First-principles data

inverse perovskite Ba₃GeO in Pnma, No. 62, (120) facet / r2SCAN+rVV10 (remark: perhaps lowered by a distortion) / surface energy γ: 0.67 J/m²
D022 TaAl3 in I4/mmm, (112) surface / r2SCAN+rVV10 / surface energy γ: 1.99 J/m²
Pt₆Li₃Cs in P3̄1m, No. 162, (0001) facet, a different cut / r²SCAN / surface energy γ: 0.60 J/m²
NbP₂ in Cmc2₁, No. 36, (021) facet / r²SCAN / surface energy γ: 1.24 J/m²
Al₂Sr in Imma, No. 74, (011) facet / PBE / surface energy γ: 0.60 J/m²
La₂ON in P4/mmm, No. 123, (110) facet / r²SCAN / surface energy γ: 0.82 J/m²
Cu₄LaBa in P6/mmm, No. 191, (0001) facet / r²SCAN / surface energy γ: 0.82 J/m²
Li2Nb8Rh7Pt2 in R-3m, (0001) surface / r2SCAN+rVV10 / surface energy γ: 1.69 J/m²
ThBi in Pm-3m, (211) surface / PBE / surface energy γ: 0.76 J/m²
Pt₂Sr in Fd3̄m, No. 227, (111) facet / r²SCAN / surface energy γ: 1.16 J/m²
PdBaH in Cmcm, No. 63, (111) facet / r²SCAN / surface energy γ: 0.25 J/m²
Ce(NH2)N in P-1, (01-1) surface / r2SCAN+rVV10 / surface energy γ: 0.78 J/m²
TiPt2Au in P4/nmm, (001) surface, another cut / r²SCAN / surface energy γ: 1.83 J/m²
CsCl-type LaTe, (211) facet / PBE / surface energy γ: 0.58 J/m²
Li₂SiO₃ in Cmc2₁, No. 36, (100) facet / r²SCAN / surface energy γ: 0.69 J/m²
Zn₃Cs₂O₄ in C2/c, No. 15, (110) facet / r2SCAN+rVV10 / surface energy γ: 0.43 J/m²
Ni₃P in Pm3̄m, No. 221, (110) facet, different surface termination, without spin polarization / PBE (remark: perhaps lowered by a distortion) / surface energy γ: 1.39 J/m²
MgAu8 in P-31m, (0001) surface / r²SCAN / surface energy γ: 0.85 J/m²
ThOs in Pm-3m, (210) surface / PBE (remark: perhaps lowered by a distortion) / surface energy γ: 1.03 J/m²
BaSrSb in I4/mmm, (112) surface / r2SCAN+rVV10 / surface energy γ: 0.62 J/m²
CaRbF₃ in Pm3̄m, No. 221, (110) facet / r²SCAN / surface energy γ: 0.58 J/m²
AlBaGe in P6̄m2, No. 187, (0001) facet / PBE / surface energy γ: 0.71 J/m²
Mg10Pd9Au2 in P-3, (10-10) surface / r²SCAN / surface energy γ: 1.22 J/m²
LaCa₂BaSi₂ in P4/nmm, No. 129, (001) facet / PBE / surface energy γ: 0.34 J/m²
Pt₅Si₂ in I4/mmm, No. 139, (101) facet / r²SCAN / surface energy γ: 1.71 J/m²
Zr5CuSn3 in P63/mcm, (10-10) surface / r²SCAN / surface energy γ: 1.44 J/m²
AuBa in Cmcm, No. 63, (010) facet / PBE / surface energy γ: 0.33 J/m²
CuPt₂ in I4/mmm, No. 139, (103) facet / PBE / surface energy γ: 1.48 J/m²
Ta2N2Se in P-3m1, (0001) surface / r2SCAN+rVV10 / surface energy γ: 0.64 J/m²
AlPt in Cmcm, No. 63, (010) facet / PBE / surface energy γ: 0.46 J/m²
BiHf₂ in C2/m, No. 12, (001) facet / r2SCAN+rVV10 / surface energy γ: 0.62 J/m²
Rh₂LaGe₂ in I4/mmm, No. 139, (105) facet / r²SCAN / surface energy γ: 1.25 J/m²